## Y10Al4Ge11 (C2/m)
r2SCAN meta-GGA results
mean Bader charge (Y): 1.57 e
mean Bader charge (Al): 0.53 e
mean Bader charge (Ge): -1.62 e

## Sc2CoNiGa10 (P4/mmm)
r2SCAN meta-GGA results
mean Bader charge (Sc): 1.42 e
mean Bader charge (Co): -0.58 e
mean Bader charge (Ni): -0.59 e
mean Bader charge (Ga): -0.17 e

## SrAg3In4 (P4/mmm)
r2SCAN meta-GGA results
mean Bader charge (Sr): 1.43 e
mean Bader charge (Ag): -0.69 e
mean Bader charge (In): 0.16 e

## Hf3Zr2In (Cmmm)
r2SCAN meta-GGA results
mean Bader charge (Hf): 0.12 e
mean Bader charge (Zr): 0.51 e
mean Bader charge (In): -1.36 e

## K2PaBr6 (P21/c)
r²SCAN+rVV10 results
mean Bader charge (K): 0.86 e
mean Bader charge (Pa): 2.30 e
mean Bader charge (Br): -0.67 e

## YCoNiGa2 (I-4m2)
r2SCAN meta-GGA results
mean Bader charge (Y): 1.75 e
mean Bader charge (Co): -0.42 e
mean Bader charge (Ni): -0.59 e
mean Bader charge (Ga): -0.37 e

## LaCu4Zn (F-43m)
r2SCAN meta-GGA results
mean Bader charge (La): 1.36 e
mean Bader charge (Cu): -0.31 e
mean Bader charge (Zn): -0.10 e

## Rb2AgCl2F2 (I4/mmm)
r2SCAN meta-GGA results
mean Bader charge (Rb): 0.88 e
mean Bader charge (Ag): 1.04 e
mean Bader charge (Cl): -0.65 e
mean Bader charge (F): -0.74 e